First-principles data

With TASK, we obtain for an Al-on-Si substitution (site 1 of 2) in HfSiC$_2$ (No. 186) (8.33% Al doping) (remark: doubtful: the k-mesh, or the interpolation on it, may be too coarse) a total magnetic moment per cell of 0.382 Bohr magnetons and a maximum local spin moment of 0.030 Bohr magnetons. Calculations on a neutral Na vacancy in NaBiTi$_2$O$_6$ (No. 99) (supercell of 40 atoms) with r2SCAN+D3(BJ)-ATM (remark: doubtful: the moment doesn't fit the electron count, so bands are partly filled on this k-mesh) yield a total magnetic moment per cell of 0.813 Bohr magnetons and a maximum local spin moment of 0.065 Bohr magnetons. Calculations on an In-on-Ir substitution in IrNi$_7$ (No. 225) (1 in every 4 substituted) with r2SCAN meta-GGA (remark: doubtful) yield a total magnetic moment per cell of 23.57 Bohr magnetons. Calculations on a P-on-S substitution (site 5 of 6) in Cd$_2$ZnS$_3$ (No. 8) (1 in every 18 substituted) with vdW-DF-cx (remark: doubtful) yield a total magnetic moment per cell of 0.493 Bohr magnetons and a maximum local spin moment of 0.200 Bohr magnetons. Calculations on Cl substituting for O in VOF2 (Pnn2) (1 in 8) with r2SCAN+D3(BJ)-ATM yield a total magnetic moment per cell of 9 Bohr magnetons and a maximum local spin moment of 1.429 Bohr magnetons. Calculations on a Cl-on-S substitution (next to 4 Zn) in MgZn$_2$S$_3$ (No. 157) (1 in every 18 substituted) with r2SCAN meta-GGA (remark: doubtful) yield a total magnetic moment per cell of 0.498 Bohr magnetons and a maximum local spin moment of 0.029 Bohr magnetons. Calculations on an Er-on-Y substitution in YSnF$_7$ (No. 4) (1 in every 4 substituted) with DFT (PBEsol) yield a total magnetic moment per cell of 3 Bohr magnetons and a maximum local spin moment of 2.917 Bohr magnetons. With DFT (PBEsol), we obtain for Zr substituting for Co (site 1 of 2) in C14 TaCo2 (P63/mmc) (1 in 24) (remark: doubtful: two programs disagree under PBEsol) a total magnetic moment per cell of 4.767 Bohr magnetons. With DFT (PBEsol), we obtain for As substituting for Se in Mg4SeTe3 (R3m) (1 in 4) a total magnetic moment per cell of 1 Bohr magnetons and a maximum local spin moment of 0.246 Bohr magnetons. Calculations on N substituting for O (6-fold site) in BaLaFeNbO6 (I-4) (1 in 24) with HSE06 hybrid DFT yield a total magnetic moment per cell of 17 Bohr magnetons and a maximum local spin moment of 4.130 Bohr magnetons. With DFT-LDA, we obtain for a neutral Al interstitial in ScAlN$_2$ (No. 26) (supercell of 32 atoms) (remark: doubtful) a total magnetic moment per cell of 0.004 Bohr magnetons and a maximum local spin moment of 0.000 Bohr magnetons. With WC, we obtain for a Na-on-Sr substitution in SrAl$_4$O$_7$ (No. 15) (1 in every 4 substituted) a total magnetic moment per cell of 1 Bohr magnetons and a maximum local spin moment of 0.495 Bohr magnetons. With DFT (PBEsol), we obtain for Cr substituting for Zn in wurtzite ZnTe (P63mc) (1 in 18) a total magnetic moment per cell of 4 Bohr magnetons and a maximum local spin moment of 3.613 Bohr magnetons. With r2SCAN+rVV10, we obtain for a N-on-O substitution in CsCoC$_4$O$_4$ (No. 82) (1 in every 16 substituted) a total magnetic moment per cell of 1 Bohr magnetons and a maximum local spin moment of 0.743 Bohr magnetons. With r2SCAN+rVV10, we obtain for a Pt-on-B substitution in cubic BAs (1 in every 27 substituted) (remark: doubtful) a total magnetic moment per cell of 0.184 Bohr magnetons and a maximum local spin moment of 0.033 Bohr magnetons. With r2SCAN+D3(BJ)-ATM, we obtain for a neutral Xe interstitial in Li$_2$Cu$_2$TeO$_6$ (No. 12) (supercell of 33 atoms) a total magnetic moment per cell of 0.000 Bohr magnetons and a maximum local spin moment of 0.643 Bohr magnetons.